{"formula": "La2RuSe", "sg": "P4/mmm", "xc": "MACE-MPA-0 (machine-learned potential)", "K_0 [GPa]": 66}
{"formula": "Y2CuGa", "sg": "Fm-3m", "xc": "PBEsol", "K_0 [GPa]": 75}